compound & space group & system & method & result & measured \\
\hline
CuS & #216 & - & OFR2 & formation energy -0.3 eV per atom & CuS (covellite, P63/mmc): formation enthalpy = -54.6 kJ/mol (298.15 K) \\
In$_2$SnS & #122 & -1.5% biaxial strain in the (001) plane & PET-OMat-S (machine-learned potential) & lowest zone-center optical phonon frequency (negative if imaginary) 31.79 1/cm & - \\